Simulation summary

K4Na2Al2H11 [P4mm] was studied in DFT (r2SCAN), where its average volume per atom equals 13.9 Å³ per atom.
cubic Ba2TmOsO6 [No. 225] was studied in DFT (r2SCAN), where its average volume per atom equals 14.3 Å³ per atom.
tetragonal Li3Ni3In2 [No. 122] was studied in DFT (r2SCAN), where its largest atomic magnetic moment equals 0.34 μ_B, its magnetization equals 0.06 T, its unsigned degree of spin polarisation at EF equals 7 % and its energy of the lowest non-ferromagnetic order relative to the ferromagnetic state equals 5 meV per magnetic atom.
Within r2SCAN+rVV10, monoclinic Fe2Cl5 [No. 12] (remark: the magnetic order is undecided) is found to have a largest atomic magnetic moment of 3.70 μ_B, a magnetization of 0.00 T, an unsigned degree of spin polarisation at EF of 0.0 % and an energy of the lowest non-ferromagnetic order relative to the ferromagnetic state of -1 meV per magnetic atom.
As measured, AuBr (phase not stated) has a cohesive energy of 494 kJ/mol (heats of formation). As measured, AuBr (tetragonal) has a density of 8.2 g/cm³ (298 K). Within r2SCAN+rVV10, I-aurous bromide is found to have a mass per unit volume of 8.34 g/cc, an energy relative to competing phases of 34 meV/atom and an energy of cohesion of 2.73 eV atom⁻¹.
tetragonal Ni2Ir3Cu5 [No. 81] was studied in DFT-PBE, where its formation energy per atom equals 0.05 eV atom⁻¹.
Within DFT (r2SCAN), rhombohedral LaRhZn2 [No. 166] (without spin polarization) is found to have a formation energy per atom of -0.51 eV atom⁻¹.
Within DFT (r2SCAN), monoclinic BaCuB2O5 [No. 5] is found to have a mass per unit volume of 4.24 g/cc, an energy relative to competing phases of 17 meV/atom and an energy of cohesion of 6.02 eV atom⁻¹.